Simulation summary

Crystal, System, Theory, Weight of the assigned motion in the band [%]
OH-terminated α-cristobalite SiO2(101) with 4.9 single Si-OH groups per nm², "band of the skeletal bend at CH bonded to two C and Ru (mixed with the antisymmetric Ru-C stretch of CH bonded to two C and Ru; the lower in wavenumber of 2 such; 2 modes per cell) at the reacting site before the step O-Ru(C5H5)* + HCOOH → O-Ru(O2CH)* + CpH (earlier: RuCp2 binds at O-H and loses Cp as CpH), 1.6 nm² cell", r²SCAN+rVV10, 59